First-principles data

NiAs-type VP (101̄0) (P6₃/mmc), 5.3 Å film by PBEsol => density of states within about 0.2 eV of the Fermi level 0.970 states/eV per atom
CoPd, (001) thin film, about 9 Å thick ({311} on the underlying cubic axes), with Rh for the outermost Pd by PBEsol => mean distance to the nearest neighbour 2.479 Å, height between the outermost atoms 7.093 Å, distance from a replaced site to the nearest atom of the rest of the film 2.459 Å
trigonal ordered W₀.₅Mo₀.₅S₁.₅Te₀.₅ (P3m1), Cl_S (site 1 of 3), 16.7% Cl by PBE0 (remark: doubtful) => net spin moment of the cell 0.111 μB, largest spin moment on one atom 0.089 μB
orthorhombic PtSi (Pnma), Co substituting for Pt, 1 in 16 by PET-OMat-S (machine-learned potential) => substitution energy 0.24 eV